| Compound | Space group | System | Functional | Remark | Result |
|---|---|---|---|---|---|
| C | Fd-3m | Sb_i diffusion, path: the lowest for long-range travel, charge 0 | r2SCAN | a rival form or path lies close; this method missed its lab check | migration volume ΔV_m = ∂E_m/∂P 1.2 Å^3; lowest slope of migration energy vs. tensile biaxial strain in the (001) plane among hop orientations -167 meV/%; biaxial strain sensitivity of the activation energy for migration, (001) plane, tension positive, signed maximum over orientations 22 meV/%; min. dE_m/dε over orientations (uniaxial stress ∥ [110], tensile ε > 0) -357 meV/%; upper limit over orientations of the slope of hopping barrier versus tensile strain, uniaxial loading along [110] 379 meV/% |
| c-In2O3 | - | Ge_i diffusion, path: the lowest for long-range travel, charge +2 | PBEsol | a rival form or path lies close; not checked against measurements | migration volume ΔV_m = ∂E_m/∂P 3.3 Å^3; lowest slope of migration energy vs. tensile biaxial strain in the (001) plane among hop orientations -72 meV/%; biaxial strain sensitivity of the activation energy for migration, (001) plane, tension positive, signed maximum over orientations 44 meV/%; min. dE_m/dε over orientations (uniaxial stress ∥ [110], tensile ε > 0) -94 meV/%; upper limit over orientations of the slope of hopping barrier versus tensile strain, uniaxial loading along [110] 46 meV/% |
| MgO | Fm-3m | Al migration by the vacancy mechanism, path: the lowest for long-range travel, on Mg's site, paired with a vacancy of Mg, charge -1 | HSE06 | a rival form or path lies close; not checked against measurements | migration volume ΔV_m = ∂E_m/∂P 6.3 Å^3; lowest slope of migration energy vs. tensile biaxial strain in the (001) plane among hop orientations -102 meV/%; biaxial strain sensitivity of the activation energy for migration, (001) plane, tension positive, signed maximum over orientations -84 meV/%; min. dE_m/dε over orientations (uniaxial stress ∥ [110], tensile ε > 0) -103 meV/%; upper limit over orientations of the slope of hopping barrier versus tensile strain, uniaxial loading along [110] 6 meV/% |
| hexagonal close-packed Ti | - | titanium-vacancy-assisted migration of titanium-site silver, path: the lowest for long-range travel within one plane | RPBE | a rival form or path lies close; the same calculation in PBEsol missed its lab check | migration volume ΔV_m = ∂E_m/∂P 1.4 Å^3; biaxial strain sensitivity of the activation energy for migration, (001) plane, tension positive -32 meV/%; min. dE_m/dε over orientations (uniaxial stress ∥ [100], tensile ε > 0) -47 meV/%; upper limit over orientations of the slope of hopping barrier versus tensile strain, uniaxial loading along [100] 65 meV/% |
| CuAu-type In0.5Ga0.5As | - | Hf_i diffusion, an ordered alloy, path: the lowest for long-range travel within one plane, charge +2 | r2SCAN | a rival form or path lies close; not checked against measurements | migration volume ΔV_m = ∂E_m/∂P -7.6 Å^3; biaxial strain sensitivity of the activation energy for migration, (001) plane, tension positive 52 meV/%; min. dE_m/dε over orientations (uniaxial stress ∥ [100], tetragonal cell, tensile ε > 0) 13 meV/%; largest (most positive) strain coefficient of the migration barrier over all orientations, uniaxial tension along tetragonal [100] 38 meV/% |
| fcc Cu | - | F_i diffusion, path: the lowest for long-range travel | PBEsol | this method missed its lab check | migration volume ΔV_m = ∂E_m/∂P 0.0 Å^3; lowest slope of migration energy vs. tensile biaxial strain in the (111) plane among hop orientations -78 meV/%; biaxial strain sensitivity of the activation energy for migration, (111) plane, tension positive, signed maximum over orientations 25 meV/%; strain sensitivity of the diffusion (migration) barrier, ∂E_m/∂ε, uniaxial stress along [100], tension positive 0 meV/% |
| cubic Y2O3 | Ia-3 | yttrium-vacancy-assisted migration of yttrium-site germanium, path: the lowest for long-range travel, charge -2 | r2SCAN | a rival form or path lies close; not checked against measurements | migration volume ΔV_m = ∂E_m/∂P -2.0 Å^3; lowest slope of migration energy vs. tensile biaxial strain in the (001) plane among hop orientations -132 meV/%; biaxial strain sensitivity of the activation energy for migration, (001) plane, tension positive, signed maximum over orientations 137 meV/%; min. dE_m/dε over orientations (uniaxial stress ∥ [110], tensile ε > 0) -79 meV/%; upper limit over orientations of the slope of hopping barrier versus tensile strain, uniaxial loading along [110] 77 meV/% |
| Al | Fm-3m | H migration by the interstitial mechanism, path: the lowest for long-range travel | r2SCAN | a rival form or path lies close; the same calculation in PBEsol missed its lab check | migration volume ΔV_m = ∂E_m/∂P 0.4 Å^3; lowest slope of migration energy vs. tensile biaxial strain in the (111) plane among hop orientations -12 meV/%; biaxial strain sensitivity of the activation energy for migration, (111) plane, tension positive, signed maximum over orientations 1 meV/%; strain sensitivity of the diffusion (migration) barrier, ∂E_m/∂ε, uniaxial stress along [100], tension positive -1 meV/% |
| 3C-SiC | F-43m | Ge migration by the interstitial mechanism, path: the lowest for long-range travel, charge 0 | DD-r2SCAN | a rival form or path lies close; not checked against measurements | migration volume ΔV_m = ∂E_m/∂P -4.8 Å^3; lowest slope of migration energy vs. tensile biaxial strain in the (001) plane among hop orientations 73 meV/%; biaxial strain sensitivity of the activation energy for migration, (001) plane, tension positive, signed maximum over orientations 137 meV/%; min. dE_m/dε over orientations (uniaxial stress ∥ [110], tensile ε > 0) -96 meV/%; upper limit over orientations of the slope of hopping barrier versus tensile strain, uniaxial loading along [110] 176 meV/% |
| theta-Al2O3 | - | Mg_i diffusion, path: the lowest for long-range travel along one line, charge +2 | r2SCAN | a rival form or path lies close; not checked against measurements | migration volume ΔV_m = ∂E_m/∂P 1.3 Å^3; biaxial strain sensitivity of the activation energy for migration, (001) plane, tension positive -54 meV/%; strain sensitivity of the diffusion (migration) barrier, ∂E_m/∂ε, uniaxial stress along [100], tension positive 1 meV/% |
| zinc-blende GaP | F-43m | Si migration by the interstitial mechanism, path: the lowest for long-range travel, charge 0 | HSE06 | a rival form or path lies close; not checked against measurements | migration volume ΔV_m = ∂E_m/∂P -4.6 Å^3; lowest slope of migration energy vs. tensile biaxial strain in the (001) plane among hop orientations 8 meV/%; biaxial strain sensitivity of the activation energy for migration, (001) plane, tension positive, signed maximum over orientations 71 meV/%; min. dE_m/dε over orientations (uniaxial stress ∥ [110], tensile ε > 0) -9 meV/%; upper limit over orientations of the slope of hopping barrier versus tensile strain, uniaxial loading along [110] 51 meV/% |
| rhombohedral LaAlO3 | - | F_i diffusion, path: the lowest for long-range travel, charge -1 | HSE06 | rough, as the host's stress is far from linear; a rival form or path lies close; depends on the cell's size; not checked against measurements | migration volume ΔV_m = ∂E_m/∂P 5.8 Å^3; biaxial strain sensitivity of the activation energy for migration, (001) plane, tension positive -452 meV/%; min. dE_m/dε over orientations (uniaxial stress ∥ [100], tensile ε > 0) -221 meV/%; upper limit over orientations of the slope of hopping barrier versus tensile strain, uniaxial loading along [100] 62 meV/% |